Compound & Symmetry & Functional & Result \\
\hline
monoclinic Rb3Y2ScS6 & #12 & r²SCAN+rVV10 & elastic shear modulus 31.3 GPa; E-modulus 77.7 GPa; Poisson's ratio σ 0.24; theoretical density 3.58 g cm⁻³; modulus of hydrostatic compression 50.3 GPa; A^U 0.57 \\
monoclinic CuAsP & #14 & r2SCAN meta-GGA & single-crystal elastic constant C46 -10.4 GPa \\
monoclinic FeRh3Sb8 & #10 & r2SCAN meta-GGA & Sb 5p orbital occupancy per atom 3.2; centroid of the occupied Sb 5p PDOS (E_F = 0) -3.23 eV \\
rhombohedral La3Mg7Ag2 & #166 & r2SCAN meta-GGA & formation energy from the elements -0.2 eV/atom \\